compound & symmetry & case & functional & result \\
\hline
KNaLi$_2$Te$_2$ & Pmma, orthorhombic & superlattice with a 1 + 1 repeat & MACE-MPA-0+D3(BJ) (machine-learned potential) & G$_{Hill}$ 11.51 GPa; Young's modulus (Voigt–Reuss–Hill average) 30.21 GPa \\
ordered NbAs$_{0.25}$P$_{0.75}$ & Cm, monoclinic & - & PBEsol & density of states N(E) averaged over approximately E$_F$ ± 0.4 eV 0.285 states/eV per atom \\
TaNbC2 & P-3m1 & - & SevenNet-0 (machine-learned potential) & G$_{Hill}$ 87.34 GPa; Young's modulus (Voigt–Reuss–Hill average) 239.3 GPa; second-order elastic constant C$_{11}$ 413.6 GPa; second-order elastic constant C$_{12}$ 277.9 GPa; second-order elastic constant C$_{13}$ 235.4 GPa; second-order elastic constant C$_{33}$ 434.6 GPa \\
WO$_2$ & - & two-dimensional structure, 2L, θ = 0°, O-over-hollow registry & LDA & calculated band gap 1.17 eV \\